First-principles data

[PET-OMAD-S (machine-learned potential)] Hf5MoRu4(101) surface (space group P4/mmm), d_slab = 6.3 Å: surface energy = 2.81 J/m²
[r2SCAN+rVV10] ordered Ba0.25Sr0.75RhCoSn2 (space group I4mm): formation energy = -0.38 eV per atom
[hybrid DFT (HSE06)] α-Mg3N2, Ru replacing Mg (RuMg), substitution level 1/24 (remark: doubtful: the result may have an error that comes from the set-up or the analysis): mean distance from the doped site to its 4 nearest neighbours = 2.147 Å
[DFT-LDA] rutile F2Ni, Sb replacing Ni (SbNi), substitution level 1/8 (remark: doubtful: the moment doesn't fit the electron count, so bands are partly filled on this k-mesh): net spin moment of the cell = 1.625 μB, largest spin moment on one atom = 1.491 μB
[DFT (r2SCAN)] AuCu2Sn (space group Amm2), Li replacing Cu (LiCu) (site 2 of 3), dopant: Li, 6.25%: lattice constant a = 4.350 Å, lattice constant b = 5.858 Å, lattice constant c = 10.04 Å, mean distance from the doped site to its 12 nearest neighbours = 2.801 Å, change in volume per atom = -0.261 %
[DFT (PBEsol)] HfMgPt2Sb2 (space group I-42d): formation energy = -0.85 eV per atom
[DFT (r2SCAN)] La2MgMoO6 (space group C2/m), Sb replacing Mg (SbMg), substitution level 1/4: lattice constant a = 9.886 Å, lattice constant b = 5.638 Å, lattice constant c = 5.752 Å, mean distance from the doped site to its 6 nearest neighbours = 2.164 Å, change in volume per atom = 3.630 %
[DFT (r2SCAN)] ordered Rb0.5K0.5Mg3CdP3 (space group Fmm2): formation energy = -0.66 eV per atom
[MACE-MPA-0 (machine-learned potential)] Zr12O3N (space group P312): shear modulus (Hill average) = 56.24 GPa, Young's modulus (Hill average) = 148.0 GPa, highest zone-centre vibration of the computed cell = 436.8 cm⁻¹, energy of mixing from Zr3O and Zr3N in the P-31c structure = 1.725 meV/atom, Poisson's ratio (Hill average) = 0.316, longitudinal speed of sound in a polycrystal = 5.630 km/s
[DFT (r2SCAN)] Ni2S6Ta9 (space group P-62m), Se replacing S (SeS) (4-fold site), dopant: Se, 5.56%: density of states within about 0.4 eV of the Fermi level = 0.418 states/eV per atom
[r2SCAN+SOC] Al2HfTi2 (space group P4/mbm) (remark: doubtful: it includes the strain energy of another functional's geometry): formation energy = -0.35 eV per atom
[DFT (r2SCAN)] Ra2CuPoO6 (space group Fm-3m), Br substituting for Po, 1 in 4: substitution energy = 4.14 eV
[PET-MAD-S 1.6 (machine-learned potential)] C3GeSi4 (space group Pm), neutral antisite C on the Si sublattice (CSi) (next to 3 C and 1 Ge), 32-atom supercell, elemental reference states: formation energy = 3.03 eV
[hybrid DFT (HSE06)] O4SbSc(001) surface (space group P2_1/c), d_slab = 10.5 Å: ionization potential = 7.91 eV
[hybrid DFT (HSE06)] CGeSi(010) surface (space group Cm), d_slab = 6.6 Å: work function = 4.60 eV
[DFT (PBEsol)] NiO3Sn(10-11) surface (space group R-3), d_slab = 8.6 Å: net magnetic moment = 0.40 μB per atom